First-principles data

When a free pair of neutral krypton and barium atoms (most stable electronic state found) is calculated with scalar-relativistic r2SCAN, the excitation energy from the lowest to the next electron configuration found at 1.1 Å is 0.14 eV, the excitation energy from the lowest to the next electron configuration found at 1.2 Å is 0.44 eV, the excitation energy from the lowest to the next electron configuration found at 1.3 Å is 0.29 eV, the excitation energy from the lowest to the next electron configuration found at 1.4 Å is 0.31 eV, the excitation energy from the lowest to the next electron configuration found at 1.5 Å is 0.51 eV and the excitation energy from the lowest to the next electron configuration found at 1.6 Å is 0.02 eV. We ran transition-state theory on optB88-vdW//r2SCAN+rVV10 on the reaction Ru(EtCp)2 → C14H17Ru* + H* (by C-H scission; Ru(EtCp)2 = bis(ethylcyclopentadienyl)ruthenium) at a full inhibitor layer of ethanethiol (bound by EtSH → C2H5S* + ½ H2; 6.3 per nm²) on bare Ru(0001) (1.57 nm² cell, gas at 10 Pa) (remark: not checked against measurements; a higher saddle may lie on the way; an unconfirmed saddle; assumes that the H is carried off; with estimated vibrations) and found that its log₁₀ of the net reaction rate per surface site (s⁻¹) at 150 °C, side reactions ignored is -23.7, its log₁₀ of the net reaction rate per surface site (s⁻¹) at 250 °C, side reactions ignored is -19.5 and its log₁₀ of the net reaction rate per surface site (s⁻¹) at 350 °C, side reactions ignored is -16.6. We ran B2GP-PLYP-D3(BJ)//ωB97X-D3(BJ) on gaseous CoCl(CO)3 (name: tricarbonylchlorocobalt) (remark: a ground state's spin is unsure) and found that its S–T gap E_singlet − E_triplet (without ZPVE) is -0.07 eV. We ran DFT (r2SCAN) on Ti-substituted ZrO2 with the tetragonal P42/nmc structure and an Ti cation fraction of 6.25% (epitaxial constraint: polar phase (111), biaxial strain +2%, orientation of lowest energy for this phase, 1 SQS, Zr30Ti2O64) (remark: the same calculation in r2SCAN+rVV10 missed its lab check; the tetragonal cell is distorted, and is tetragonal only on average) and found that its mean static dielectric constant at fixed strain is 54.9, its static permittivity normal to the film at fixed strain, with its fourfold axis at about 55° to the film's normal is 34.7, its lowest principal static dielectric constant at constant strain is 18.5, its intermediate principal component of the static permittivity tensor (clamped) is 43.7 and its greatest principal value of the static relative permittivity tensor at zero strain change is 102.4. When a free pair of neutral antimony and lutetium atoms (lowest electronic state found, classical scattering, repulsive part of the potential, vs. center-of-mass energy) is calculated with scalar-relativistic Hartree-Fock (remark: not checked against measurements), the momentum-transfer cross section at 100 eV is 5.72 Å², the momentum-transfer cross section at 300 eV is 3.61 Å², the momentum-transfer cross section at 1000 eV is 2.04 Å² and the momentum-transfer cross section at 3000 eV is 1.15 Å². When In2O3 (cubic, Ia-3) with 6.25% Ti occupancy of the In sublattice (1.9×10²¹ cm⁻³) (periodic supercell, dopant charge state q = 0, site next to 6 O, undoped r2SCAN cell parameters, site point group 2, SOC not included) is calculated with TASK on r2SCAN geometries (remark: not checked against measurements; another form is close in energy, and other methods may prefer it; the band is ill-defined, so it's taken as rigid; dopant states pin the Fermi level, so the carrier count is an estimate), the Fermi energy measured from the bottom of the conduction band is 1.422 eV. We ran r2SCAN on r2SCAN+rVV10 geometries on a C atom (in C7H20HfN3; bonded to 3 H and C; one of 2 alike) of the adsorbed product of the step O-Hf(NEtMe)3* + MeNH2 → O-Hf(NHMe)(NEtMe)2* + HNEtMe (earlier: Hf(NEtMe)4 binds at O-H and loses NEtMe as HNEtMe) on SiO2(101) (α-cristobalite, single SiOH: 4.9 nm⁻²) (adsorbed at a surface density of 0.61 × 10¹⁴ per cm²) (remark: the product may have lower forms) and found that its ground-state QTAIM charge of C is 0.06 e, its Bader charge on C in the core-hole state, including the charge of the hole is -1.07 e, its ΔN_Bader of the adsorbate (core-hole state minus ground state, overestimates charge transfer) is 0.05 and its range of initial-state C 1s core-level shifts among like atoms (max − min) is 0.22 eV. We ran r2SCAN+rVV10//rev-vdW-DF2 on further Cl atom added to Mo(110) with an existing Cl coverage of 8.0 atoms nm⁻² (simulation cell of 1.12 nm² in the surface plane) (remark: the same calculation in rev-vdW-DF2 missed its lab check on clean surfaces; the layer rearranges into a higher form than its reference, and a lower one may exist) and found that its energy of adsorption (negative = exothermic) is -3.47 eV and its adsorption energy relative to that on the clean surface (positive = destabilized) is 1.10 eV. When the reaction [C4H7O]* + Mo(PhEt)2 → [C4H7O]Mo(PhEt)* + PhEt (Mo(PhEt)2 = bis(ethylbenzene)molybdenum) at a full inhibitor layer of butanal (bound by butanal → C4H7O* + ½ H2; 5.6 per nm²) on bare TiN(100) surface (lateral cell area 1.78 nm², under 10 Pa of gas) is calculated with transition-state theory on r2SCAN+rVV10 (remark: not checked against measurements; a higher saddle may lie on the way; from a constrained structure, not a true saddle; its electronic state is in doubt; the separated products may be too high; with estimated vibrations), the log₁₀ of the net reaction rate per surface site (s⁻¹) at 150 °C, side reactions ignored is -49.5, the log₁₀ of the net reaction rate per surface site (s⁻¹) at 250 °C, side reactions ignored is -40.4 and the log₁₀ of the net reaction rate per surface site (s⁻¹) at 350 °C, side reactions ignored is -34.2. When HCO adsorbed on Mo/N-terminated β-Mo2N(001) is calculated with rev-vdW-DF2 (remark: this method missed its lab check), the ΔE_f (vs. CH4(g), H2O(g), H2(g)) is 0.40 eV. We ran r2SCAN+rVV10 on an unsupported (010) nanosheet comprising 6 cationic layers of m-Hf0.5Zr0.5O2 (P21/c) (alternating Hf/Zr planes, under -1.5% in-plane biaxial strain, no adsorbates) (remark: the same calculation in HSE06 missed its lab check; the k-mesh can miss a band edge) and found that its depth of the bulk valence band maximum below the higher of the two surface vacuum levels is 8.35 eV and its bulk-referenced ionization potential on the side with the lower vacuum level is 8.32 eV. We ran LAK on r2SCAN geometries on an O atom (bonded to 3 In at 2.09 to 2.21 Å) in reduced-density amorphous InGaZnO4 (ρ = 5.24 g cm⁻³) (defect-free, melt-quenched sample 3) (remark: such values missed their lab check; a learned potential made the glass) and found that its ¹⁷O QCC (C_Q) is 5.15 MHz. We ran r2SCAN+rVV10 on the reaction SiH3* + H* → SiH2* + H2(g) (elimination from an adsorbed fragment; the group's H leaves with the other site's H, and its Si atom bonds to that site) at two neighbouring top atoms (Si-SiH3 and Si-H) on H-terminated 4H-SiC(0001) (except at the reaction site) (periodic cell with a 0.98 nm² cross section) (remark: its k-points omit Γ, so the gap may be too wide) and found that its calculated band gap of the thin slab before the reaction step (surface states included) is 3.13 eV, its calculated thin-slab E_g at the TS including surface states is 2.34 eV and its calculated HOMO–LUMO gap of the thin slab after reaction (including surface states, any gaseous by-product removed) is 3.02 eV. We ran RPBE on diffusion of the Si vacancy along the coincidence interface of C54 TiSi2(001) with Si-terminated 3C-SiC(111) (surface meshes matched 3:7, azimuthal rotation 10.7°, epitaxial strains in SiC of 1.6% and 1%, Miller indices for a < b < c) (remark: the same calculation in r2SCAN missed its lab check; an idealized interface; may depend on the cell's width) and found that its defect formation energy at the boundary minus that of the same defect in bulk TiSi2 is -1.76 eV. We ran DFT (r2SCAN) on a Si dangling bond (backed by one Ge, one O and one Si) near the interface of HfO2/SiO2 on Si0.75Ge0.25(001) strained to Si (0.6 Å into the Si0.75Ge0.25 from interface 1, the upper (001) face of Si0.75Ge0.25 against SiO2, total charge 0, reaction: Si-H + NH3 → Si-NH2 + H2) (remark: one path at one site in one model; an end point may not be fully relaxed; the products have a lower arrangement; not checked against measurements) and found that its relative energy of the final state (zero = neutral passivated site alone + NH3 gas) is 0.84 eV. We ran r2SCAN+rVV10 on HF adsorbed on diamond(111), with one H on each top C atom (coverage 1.14 per nm², intact) and found that its total Bader charge summed over the adsorbate atoms, net of nuclear charge is -0.03 e and its vacuum level shift ΔE_vac due to adsorption is 0.75 eV. We ran PBEsol ΔSCF on r2SCAN+rVV10 geometries on a surface Al atom (bonded to 6 O; 2.8 Å below the surface's top heavy atom) of amorphous Al2O3 with 7.2 OH per nm² (remark: one small patch, and a learned potential made the glass; the surface is metastable, as it has a lower form) and found that its Al 2p3/2 binding energy shift relative to the substrate peak is 0.43 eV. When free-standing ML InSe containing one (CH)_Se center is calculated with hybrid DFT (HSE06), the q at E_F = E_VBM + E_g/2 is -1 e, the highest accessible stable charge state q is 1 e and the q_min (stable charge states) is -1 e. When a free-standing 1.07 nm thick (111) film of NiAl (Pm-3m) (13 atomic layers, both faces Al-terminated, with 7.1 Cl atoms/nm² adsorbed in an ordered layer on the top face, 300 K, current along [10-1], by projection on atomic spheres) is calculated with DFT (r2SCAN), the layer-resolved ballistic conductance fraction (layer 12 from the top, Ni plane) is 9.9 % and the layer-resolved ballistic conductance fraction (layer 13 from the top, Al plane) is 1.8 %. We ran HSE06 on r2SCAN+rVV10 geometries on vanadium and nitrogen co-doped monoclinic HfO2 (P21/c) with cation-site and anion-site dopant fractions of 6.25% and 3.12% respectively (no applied stress, one SQS realization with cell contents Hf30V2O62N2) (remark: not checked against measurements) and found that its energy difference from the polar Pca2_1 phase, E − E(Pca2_1) is -73.7 meV per formula unit. When W at an interstitial site in rutile TiO2 (#136) is calculated with G₀W₀@r2SCAN + r2SCAN relaxation energies (remark: a lower state may be missing; the guest may have taken a host atom's site; spin-orbit coupling matters here, and is left out; less sure for a partly filled d or f shell; an unsure finite-size correction; the host's gap is unsure; not converged with the cell's size; not checked against measurements), the (+4/+6) CTL above the VBM is 2.68 eV. We ran ωB97M-V//ωB97X-D3(BJ) on gaseous La(iPrCp) (name: (isopropylcyclopentadienyl)lanthanum) (remark: not checked against measurements; a ground state's spin is unsure; spin-contaminated) and found that its adiabatic ionization potential with rearrangement of the cation is 4.56 eV, its electron affinity at the fixed neutral geometry is 0.52 eV and its adiabatic EA is 0.55 eV. We ran RPBE on H hopping between interstitial positions in C54 TiSi2 (#70) (path: the lowest for long-range travel along one line) (remark: not checked against measurements) and found that its diffusion energy barrier is 0.38 eV. We ran ωB97M-V//r2SCAN+rVV10 on WF6 adsorbed on fluorinated bixbyite In2O3(111), with 3.4 bridging F per nm² (coverage 0.56 per nm², intact) (remark: not checked against measurements; at best metastable, as a reacted form is lower in r2SCAN+rVV10; a bond of the surface opens) and found that its adsorption energy, defined as E(adsorbate/surface) − E(surface) − E(free adsorbate) is -1.62 eV.